First-principles data

1. tetragonal ordered Sc0.6Al0.4N (I4/mmm, no. 139), (110) slab, 4.3 Å film: optB88-vdW ionization potential 3.59 eV
2. monoclinic Si3GeSn2 (Cm, no. 8): PET-OMAD-S (machine-learned potential) elastic Debye temperature 287.7 K
3. hexagonal ScTlS2 (P6_3/mmc, no. 194), (11-20) slab, 3.7 Å film: r2SCAN electron affinity 3.08 eV
4. triclinic ordered Ta0.25Nb0.75P (P1, no. 1), neutral vacant niobium site (VNb) (site 1 of 3), 24-atom cell, from the pure elements: PBE (remark: doubtful: it includes the strain energy of another functional's geometry) defect formation energy 4.46 eV
5. NiFe, (001)-oriented film, about 8 Å thick ({311} on the underlying cubic axes), with Mn for the outermost Fe: r2SCAN net moment 2.04 μB per atom
6. LiZnPS4 (I-4), (100) surface, 11.4 Å film: PBEsol mean distance to the nearest neighbour 2.124 Å, distance between the film's outermost nuclei 11.24 Å, shortest distance between two atoms 1.972 Å
7. In2AlSb2As (Imm2), (100) surface, 6.6 Å film: HSE06 calculated band gap 0.65 eV
8. ilmenite magnesium titanate: LDA highest zone-centre vibration of the computed cell 718.1 cm⁻¹
9. fluorite-type nickel disilicide, (111) slab, 12.4 Å film: LDA work function 4.65 eV [experiment: NiSi2 (Fm-3m): work function 5.03 eV]
10. trigonal diplatinum silicide (Pt2Si) (P31m, no. 157): PBEsol density of states within about 0.4 eV of the Fermi level 0.194 states/eV per atom
11. beta-GaSe (P63/mmc), neutral Ga-on-Se antisite, 32-atom cell: r2SCAN (remark: doubtful: the moment doesn't fit the electron count, so bands are partly filled on this k-mesh) net spin moment of the cell 0.778 μB, largest spin moment on one atom 0.124 μB
12. 2H-silicon, substitutional germanium (GeSi), under -1.5% of biaxial strain in the (0001) plane, 1 in 36: GFN1-xTB (tight binding) calculated gap between filled and empty levels 0.054 eV
13. Al3PAs2 (P3m1), Ge substituting for P, 1 in 4: PBEsol calculated widest gap near the Fermi level 0.988 eV, calculated gap between filled and empty levels 0.000 eV
14. WMoS3Te (P3m1), neutral S interstitial, 36-atom cell, from the pure elements: PBE (remark: doubtful: it includes the strain energy of another functional's geometry) defect formation energy 2.89 eV
15. triclinic NbSe2Br2 (P-1, no. 2), freestanding sheet, 2 layers: PBE+D3(BJ) mean electron mass 1.82 electron masses
16. fcc lanthanum (Fm-3m, no. 225), neutral lattice vacancy (VLa), 36-atom cell: LDA density of states within about 0.4 eV of the Fermi level 1.529 states/eV per atom